Computed values

Calculations on Fe6Si [R-3m] (at 7.5 GPa) with DFT-LDA yield a magnetic moment of 1.6 μB per atom. Calculations on tetragonal LaNiAs₂ [P4/nmm] (-1% (001) biaxial strain) with HISS+SOC yield a density of states within about 0.2 eV of the Fermi level of 0.376 states/eV per atom, an energy relative to the unstrained cell of 2.346 meV/atom and a mean in-plane stress, positive in tension of -1.762 GPa. Calculations on Mn2TiS4 [Cm] (-1.6% biaxial strain in the (001) plane) with DFT (r2SCAN) yield a lattice constant a of 12.96 Å, a lattice constant b of 3.482 Å, a lattice constant c of 6.293 Å, a density of 3.727 g/cm³, a mean distance to the nearest neighbour of 2.448 Å and a shortest distance from S to its first shell of neighbours of 2.390 Å. With SevenNet-0 (machine-learned potential), we obtain for Pd6CoAl2 [Fmmm] (remark: doubtful: it relaxed to a cell whose proportions differ from the given one's by over 8%) a shear modulus (Hill average) of 30.92 GPa, a Young's modulus (Hill average) of 86.64 GPa, a Poisson's ratio (Hill average) of 0.401, a longitudinal speed of sound in a polycrystal of 4.424 km/s, a transverse speed of sound in a polycrystal of 1.800 km/s and an elastic Debye temperature of 248.7 K.